Calculated properties

- beta-Ge3N4 (P63/m), (0001) surface, 6.2 Å film: HSE06@PBE calculated energy band gap 2.4 eV
- ordered AlP0.25As0.75 (Pm, #6): HSEsol calculated energy band gap 2.3 eV